Calculated properties

According to r2SCAN+rVV10, Y2AgCuO4 (P-6m2) has a theoretical density of 5.45 g/cc, an E_compound − E_competing phases of 94 meV atom⁻¹ and a cohesion energy of 5.98 eV per atom.
According to r2SCAN+rVV10, AsFMgSr (P4/nmm) has a magnetization M of 0.00 Bohr magnetons per atom.
According to HSE06+D3, AsF8Sc (P-1) has a calculated smallest direct gap of 8.03 eV and a theoretical density of 2.82 g/cc.
According to r2SCAN+U, Mo5O12 (Ia-3d) has a theoretical density of 3.91 g/cc.
According to DFT (r2SCAN), CoHfN3Y (C2/m) has an E_form of -1.21 eV per atom.
At the DFT (r2SCAN) level, CeFe9Y2 (R-3m) shows an E_form of 0.04 eV per atom.
At the DFT (r2SCAN) level, LiAlH4 (Pbcn) (remark: the crystal is unstable) shows an energy cost of H2 loss of 0.01 eV per molecule.
At the spin-polarised G0W0 from HSE06 level, Cu2CoO2 (Cccm) (start: HSE06) shows an onset of empty d states above EC in HSE06-based G0W0 of 0.00 eV.
At the DFT (r2SCAN) level, IrLa2O6Pd (P-1) shows an E_form of -2.23 eV per atom.
At the DFT (r2SCAN) level, MoN5NbZr (Pnma) (ISPIN = 1) shows an E_form of -0.99 eV per atom.
According to HSE06+D3, CuLaSiTe4 (P4/nbm) has a volume per atom of 28.4 A^3/atom.
According to HSE06+D3, Bi11Fe12K4NaO38 (F-43m) has a magnetization M of 0.00 Bohr magnetons per atom.
At the DFT (r2SCAN) level, CuMgO3Y (P2_1/c) shows an E_form of -2.64 eV per atom.
According to DFT (r2SCAN), MgSc5Si (Cmcm) has an E_form of -0.26 eV per atom.
According to DFT (r2SCAN), B8Zr (Cm) has a theoretical density of 3.96 g/cc and a density of states at the Fermi level of 0.11 per eV per atom.
According to r2SCAN+U, Fe11O16 (R-3m) has a largest atom-resolved magnetic moment of 3.96 μ_B, a μ0M of 0.55 T, an absolute value of the spin polarization at EF of 100 % and an energy of the lowest non-ferromagnetic order relative to the ferromagnetic state of -230 meV per magnetic atom.
At the PBEsol+DMFT at 600 K with a fixed double counting, paramagnetic level, Ni4Pd (I4/mmm) (double counting: fixed, bands: pbesol, kelvin: 600) shows an energy gap from paramagnetic DMFT of 0.0 eV, a mass enhancement m*/m from DFT+DMFT of 2.12, a DMFT Sommerfeld coefficient per mole of formula units of 100.0 mJ/(mol K²), a maximum persistent local magnetic moment along one axis in the paramagnetic state (DMFT) of 0.38 μ_B and a maximum DMFT instantaneous local moment √⟨m_z²⟩ of 1.05 μ_B.
At the hybrid DFT (HSE06) level, AlBaNaO3 (C2/c) shows a calculated band gap Eg of 4.80 eV.
According to DFT (r2SCAN), BaLaO2 (P2_1/m) has a magnetization M of 0.00 Bohr magnetons per atom.
At the r2SCAN+rVV10 level, ordered CdTe0.5S0.5 (I-42d) shows a volume per atom of 29.4 A^3/atom.
At the hybrid DFT (HSE06) level, AlBeO5P (Pnma) shows a HSE06 Young's modulus of 256 GPa, a HSE06 shear modulus G of 103 GPa, a B (HSE06) of 161 GPa and a specific modulus of 79.2 GPa cm³/g.
At the r2SCAN+rVV10 level, the (21-34) surface plane of PbSe2Sn (R-3m) shows a surface formation energy of 0.37 J/m2.
At the DFT (r2SCAN) level, the (010) surface of HfTi2Mn8Zn (Cm) shows a surface formation energy of 1.74 J/m2.
According to vdW-DF3-opt2, Bi2OS2 (P4/nmm) has a theoretical density of 7.55 g/cc and an E_compound − E_competing phases of -6 meV atom⁻¹.